Computed values

With DFT-r2SCAN, we obtain for a Zn atom (bonded to 4 O; 3.43 Å from the defect) at an O vacancy (charge 0; the missing O was bonded to 1 In and 3 Zn; nearest metals In at 1.2 Å, Zn at 2.0 Å, Zn at 2.4 Å, Zn at 2.8 Å and Zn at 3.3 Å) in In-Ga-Zn oxide (amorphous, 3:1:1 metal atomic ratio) (remark: not checked against measurements; a learned potential made the glass; with the core hole its sign may differ) an initial-state Zn 1s binding-energy shift (relative to its element's mean in the defect-free film) of 0.39 eV and an initial-state Zn 1s binding-energy shift (relative to the same atom without the defect) of 0.49 eV. Calculations on an extra Ba atom in organosilicate glass (SiCOH) with two methyl groups to three Si (charge +2, Fermi level at mid-gap, mean over cells' lowest sites) with DD-PBE0 on r2SCAN geometries (remark: not checked against measurements; the glass is a bond-switching model) yield a solution energy (against a free Ba atom) of -4.67 eV. With RPBE//rev-vdW-DF2, we obtain for adsorbed CHC on the (110) surface of tungsten (A = 1.14 nm²) (remark: a forced packing, past saturation) a mean formation energy per adsorbate (7.9 per nm², against CH4(g) and H2(g)) of 2.46 eV. With scalar-relativistic r2SCAN, we obtain for the Xe–Tl pair (neutral atoms, isolated) (lowest unrestricted SCF solution located) an expectation value of S² (0.4 Å apart) of 3.76, an expectation value of S² (0.45 Å apart) of 0.75, an expectation value of S² (0.5 Å apart) of 0.75, an expectation value of S² (0.6 Å apart) of 3.76, an expectation value of S² (0.7 Å apart) of 0.75 and an expectation value of S² (0.8 Å apart) of 8.76. With optB88-vdW//r2SCAN+rVV10, we obtain for the reaction Hf(NMe2)4 → C8H23HfN4* + H* (by C-H scission; Hf(NMe2)4 = tetrakis(dimethylamido)hafnium) at a full inhibitor layer of butanal (bound by butanal → C4H7O* + ½ H2; 5.9 per nm²) on Mo(110) (clean surface) (supercell area of 1.54 nm²) (remark: not checked against measurements; a higher saddle may lie on the way) a transition-state energy (relative to the separated reactants) of 2.42 eV, an activation barrier (from the adsorbed state) of 3.20 eV and a shift of the transition-state energy by the inhibitor (inhibited less uninhibited surface, each at its best site) of 5.20 eV. With DFT-HSE06, we obtain for an O vacancy with added Cl near the interface of orthorhombic Hf0.5Zr0.5O2(100) on amorphous SiO2 (in o-Hf0.5Zr0.5O2, 0.3 Å away from interface 1) (remark: one site in one model) a net spin moment (charge state +1) of 0.00 μB, a length of the Cl atom's shortest bond, to Hf (charge state +1) of 2.498 Å and an intrinsic atomic orbital (IAO) charge of the Cl atom (charge state +1) of -0.26 e. With ωB97M-V//ωB97X-D3(BJ), we obtain for gaseous CH3CFCF3 (remark: not checked against measurements) an adiabatic ionization energy of 8.44 eV. With HSE06 ΔSCF on r2SCAN+rVV10 geometries, we obtain for an N atom (in C6H18N3Zr; bonded to 2 C and Zr) of the adsorbed product of the step O-H* + Zr(NMe2)4 → O-Zr(NMe2)3* + HNMe2 on hydroxylated (-111) surface of monoclinic HfO2 with 2.3 terminal and 2.3 bridging OH groups per nm² (adsorbed at an areal density of 0.76/nm²) (remark: its lab check passed, but had no case like this; the product may have lower forms) a core-level N 1s binding energy (from the vacuum level of the adsorbate-free surface, calibrated to one measured line) of 402.75 eV.